DFT results

Q: What does r²SCAN+rVV10 give for MoPtS6V [Cm] (constrained to the PtVMoSe6 lattice)?
A: The average nearest-neighbour interatomic distance is 2.384 Å and the average S-site bond length (3 nearest neighbors) is 2.428 Å.

Q: What does DFT (r2SCAN) give for Co7Mo3NbW2 [R3m] (under biaxial strain of -3.6% in the (0001) plane, other dimensions fixed)?
A: The average nearest-neighbour interatomic distance is 2.438 Å, the distance from molybdenum to the closest atom in its first coordination shell is 2.615 Å and the longest Mo bond length in the first coordination shell is 2.960 Å.

Task: estimate the DFT (r2SCAN) result for WTiSn2Se8 [C2/m] (on the lattice of WTiSn2S8).
Answer: average nearest-neighbour interatomic distance 2.552 Å and average Se-site bond length (3 nearest neighbors) 2.607 Å

Task: estimate the DFT (r2SCAN) result for Nb4Au [Fmmm] (+2.4% uniaxial strain along [001], other dimensions held).
Answer: average nearest-neighbour interatomic distance 2.794 Å, distance from gold to the closest atom in its first coordination shell 2.794 Å and longest Au bond length in the first coordination shell 3.440 Å

Task: estimate the DFT (r2SCAN) result for Ir2LaSn2 [I4/mmm] (constrained to the LaIr2Ga2 lattice).
Answer: average nearest-neighbour interatomic distance 2.662 Å and average Sn-site bond length (5 nearest neighbors) 2.508 Å

Q: What does r²SCAN+D3(BJ) give for PSb2Te3 [Cm] ([001] axis strained by +1%, remaining dimensions unchanged)?
A: The average nearest-neighbour interatomic distance is 2.776 Å, the distance from phosphorus to the closest atom in its first coordination shell is 2.529 Å and the longest P bond length in the first coordination shell is 3.135 Å.

Q: What does DFT (PBEsol) give for Ga4Pd3Sr2Zn [P-4m2] (constrained to the Sr2Au3ZnGa4 lattice)?
A: The average nearest-neighbour interatomic distance is 2.744 Å and the average distance from the Pd site to its first coordination shell is 2.586 Å.

Task: estimate the hybrid DFT (HSE06) result for HgSe2TeZn2 [Cm] (constrained to the Cd2HgSe2Te lattice).
Answer: average nearest-neighbour interatomic distance 2.654 Å and average Zn-site bond length (4 nearest neighbors) 2.675 Å

Q: What does DFT (r2SCAN) give for Cu2SnTe3 [Cmc21] (+2% biaxial strain in the (001) plane, other dimensions held)?
A: The average nearest-neighbour interatomic distance is 2.644 Å, the distance from tellurium to the closest atom in its first coordination shell is 2.609 Å and the longest Te bond length in the first coordination shell is 2.902 Å.

Task: estimate the hybrid DFT (HSE06) result for CdPb3S2Se2 [R3m] (under biaxial strain of -2.25% in the (11-20) plane, other dimensions fixed).
Answer: average nearest-neighbour interatomic distance 2.862 Å, distance from lead to the closest atom in its first coordination shell 2.899 Å and longest Pb bond length in the first coordination shell 3.018 Å

Q: What does HSE06+D3 give for I3Lu [P6_3/m] ([0001]–[11-20] shear strain: +1.8%)?
A: The average nearest-neighbour interatomic distance is 3.002 Å, the distance from iodine to the closest atom in its first coordination shell is 3.001 Å and the longest I bond length in the first coordination shell is 3.009 Å.

Q: What does DFT (r2SCAN) give for Ag6PSbSe6 [R3] (constrained to the Ag6SbPS6 lattice)?
A: The average nearest-neighbour interatomic distance is 2.467 Å and the average Se-site bond length (4 nearest neighbors) is 2.604 Å.

Task: estimate the DFT (PBEsol) result for Co2CrGaO6 [R3] (under biaxial strain of +1.6% in the (0001) plane, other dimensions fixed).
Answer: average nearest-neighbour interatomic distance 1.930 Å, distance from chromium to the closest atom in its first coordination shell 1.951 Å and longest Cr bond length in the first coordination shell 1.975 Å

Q: What does hybrid DFT (HSE06) give for AsInSeZn [R3m] (under biaxial strain of +4.5% in the (0001) plane, other dimensions fixed)?
A: The average nearest-neighbour interatomic distance is 2.569 Å, the distance from arsenic to the closest atom in its first coordination shell is 2.475 Å and the longest As bond length in the first coordination shell is 2.667 Å.

Q: What does DFT (PBEsol) give for AlScSi2 [P-3m1] (constrained to the LaAlSi2 lattice)?
A: The average nearest-neighbour interatomic distance is 2.602 Å and the average Sc-site bond length (12 nearest neighbors) is 3.208 Å.

Q: What does DFT (r2SCAN) give for GeSe2 [Fdd2] (+3.6% shear strain between [100] and [010])?
A: The average nearest-neighbour interatomic distance is 2.368 Å, the distance from germanium to the closest atom in its first coordination shell is 2.359 Å and the longest Ge bond length in the first coordination shell is 2.387 Å.